The (010) facet of monoclinic Ta$_{3}$O$_{6}$N (space group Cm, monoclinic) was studied in r2SCAN meta-GGA, where its γ$_{surf}$ equals 1.11 J m-2.

Within r2SCAN meta-GGA, the (0001) surface of Ta2Ge3Si (space group P3112) is found to have a γ$_{surf}$ of 1.95 J m-2.

The (010) facet of beta′-MoO$_{3}$ was studied in r²SCAN+U+rVV10, where its γ$_{surf}$ equals 0.54 J m-2.

Within r2SCAN meta-GGA, the (001) facet of orthorhombic Au$_{2}$MoW$_{2}$Si$_{5}$ (space group Pmmn, orthorhombic) (another cut) is found to have a γ$_{surf}$ of 1.14 J m-2.

The (010) facet of orthorhombic InMgY$_{3}$CaSe$_{8}$ (space group Pmc2$_{1}$, orthorhombic) was studied in r²SCAN+rVV10, where its γ$_{surf}$ equals 0.74 J m-2.

Within DFT (PBEsol), the (10-10) surface of AlNbTe2 (space group P-3m1) (remark: perhaps lowered by a distortion) is found to have a γ$_{surf}$ of 0.28 J m-2.

Within r2SCAN meta-GGA, the (012) facet of orthorhombic Sn$_{5}$Ir$_{5}$Os$_{3}$Ta$_{8}$Li$_{3}$Ge$_{3}$ (space group Pmm2, orthorhombic) (remark: perhaps lowered by a distortion) is found to have a γ$_{surf}$ of 2.25 J m-2.

Within r2SCAN meta-GGA, the (0001) facet of trigonal ordered Ge$_{0.125}$Si$_{0.875}$C (space group P3m1, trigonal) (remark: may be polar) is found to have a γ$_{surf}$ of 3.84 J m-2.